compound & symmetry & method & shear modulus [GPa] & Young's modulus (Y) [GPa] & Poisson's ratio ν & crystal density [g/cm^3] & inverse volume compressibility [GPa] & A^U \\
\hline
ScNiRuSn & F4̄3m & DFT-r2SCAN & 70.7 & 184 & 0.30 & 8.50 & 156 & 0.29 \\